First-principles data

brownmillerite Ca2MnGaO5 in Ima2 | r2SCAN+U+rVV10 | volumetric mass density 4.33 g/cm^3 | ΔE vs. competing phases -8 meV atom⁻¹ | DOS at E_F 0.06 per eV per atom